WMo<sub>2</sub>Si<sub>6</sub> in No. 21 ((010)-plane biaxial strain: +3%, cell clamped out of plane) was studied in PET-OMat-S (machine-learned potential), where its energy relative to the unstrained cell equals 35.49 meV/atom and its mean in-plane stress, positive in tension equals 13.11 GPa.
Within GFN1-xTB (tight binding), MnP-type NiSi in No. 62 ((001) biaxial strain, ε = -0.5%) (remark: doubtful: it relaxed to a cell whose proportions differ from the given one's by over 8%) is found to have an energy relative to the unstrained cell of 0.383 meV/atom and a mean in-plane stress, positive in tension of -0.602 GPa.